Computed values

monoclinic Sr2RhHfO6 in C2/m was studied in r²SCAN, where its electrons per atom (filled shells, Rh 4d) equals 6.9, its band centre from the Fermi level (filled shells, Rh 4d) equals -3.47 eV, its electrons per atom (filled shells, Hf 5d) equals 1.9, its band centre from the Fermi level (filled shells, Hf 5d) equals -4.18 eV, its electrons per atom (filled shells, O 2p) equals 5.0 and its band centre from the Fermi level (filled shells, O 2p) equals -3.32 eV.